{"compound": "the aqueous conversion of [WO2(C2H4NO2)(OH)2]⁻ (distorted octahedral, singlet, ligand bound by 1 amine N and 1 carboxyl O) to [WO3(C2H4NO2)]⁻ (trigonal bipyramidal, singlet, ligand bound by 1 amine N and 1 carboxyl O)", "system": "balanced by liquid water; ligand, in any protonation state: glycinate", "method": "PBE0-D3(BJ)/SMD//B3LYP-D4 with no outer waters", "remark": "not checked against measurements", "standard-state Gibbs free energy change (25 °C) [kJ mol⁻¹]": 10.9}
{"compound": "aqueous conversion of [Cr(OH)(H2O)4]⁺ (square pyramidal, quintet) to [Cr(OH)(H2O)5]⁺ (octahedral, quintet)", "system": "balanced with H2O(l)", "method": "ωB97M-V/SMD//B3LYP-D4 with 12 explicit outer waters and a learned potential's vibrations", "remark": "not checked against measurements; unsure by about 10 kJ/mol", "standard-state Gibbs free energy change (25 °C) [kJ mol⁻¹]": 3.0}
{"compound": "the aqueous conversion of C6H8O7 (singlet, protonated at alcohol O and carboxyl O ×3) to C6H8O7 (singlet, closed by a hydrogen bond from an acidic OH to another of its oxygens, protonated at alcohol O and carboxyl O ×3)", "system": "ligand, in any protonation state: citrate", "method": "ωB97M-V/SMD//B3LYP-D4 with 12 explicit outer waters and a learned potential's vibrations", "remark": "not checked against measurements; unsure by about 10 kJ/mol", "standard-state Gibbs free energy change (25 °C) [kJ mol⁻¹]": 3.0}
{"compound": "aqueous conversion of [Pb(NO3)(H2O)4]⁺ (roughly square pyramidal, singlet, ligand bound by 1 O) to [Pb(NO3)(H2O)2]⁺ (pyramidal, with the ion at the apex, singlet, ligand bound by 2 O)", "system": "balanced by liquid water; ligand, in any protonation state: nitrate", "method": "r²SCAN-D4/SMD//B3LYP-D4 with no outer waters", "remark": "not checked against measurements", "standard-state Gibbs free energy change (25 °C) [kJ mol⁻¹]": -7.5}